tetragonal B1 Ir1 Na1 in P4/nmm; r2SCAN, for the best-conducting or the mean polarisation; photon energy at which the interband ε_2 reaches 1 for the best-conducting or the mean polarization: 0.43 eV
rhombohedral Ca1 N2 Ta1 in R-3m; r2SCAN, for the best-conducting or the mean polarisation; photon energy at which the interband ε_2 reaches 1 for the best-conducting or the mean polarization: 0.61 eV; lowest plasmon energy (best-conducting or mean polarization): 1.94 eV
tetragonal Br2 F2 Nb1 in I4/mmm; r2SCAN, for the best-conducting or the mean polarisation; photon energy at which the interband ε_2 reaches 1 for the best-conducting or the mean polarization: 1.90 eV; lowest plasmon energy (best-conducting or mean polarization): 0.70 eV
AgGaCl5 in C2; r2SCAN+rVV10, for the best-conducting or the mean polarisation; photon energy at which the interband ε_2 reaches 1 for the best-conducting or the mean polarization: 0.32 eV; lowest plasmon energy (best-conducting or mean polarization): 2.22 eV
RbMo3S3 in P63/m; r2SCAN, for the best-conducting or the mean polarisation; photon energy at which the interband ε_2 reaches 1 for the best-conducting or the mean polarization: 2.11 eV; lowest plasmon energy (best-conducting or mean polarization): 0.85 eV